DFT results

- monoclinic CsMgPO₄ (cesium magnesium phosphate) (space group P2₁/c): r²SCAN nearest-neighbour P–O distance 1.53 angstrom, nearest-neighbour Mg–O distance 1.91 angstrom, nearest-neighbour Cs–O distance 3.06 angstrom